LAK on r2SCAN geometries gives an O atom (bonded to 1 In, 1 Ga and 1 Zn; 2.93 Å from the defect) at an O vacancy holding two H (charge +2; as one H on metal and a hydroxyl; the missing O was bonded to 1 In, 1 Ga and 1 Zn; nearest metals Ga at 1.6 Å, Zn at 2.0 Å, Zn at 3.0 Å, In at 3.0 Å and In at 3.6 Å) in amorphous InGaZnO4 of low density (5.24 g/cm³) (remark: such values missed their lab check; a learned potential made the glass) a C_Q(¹⁷O) of 4.86 MHz.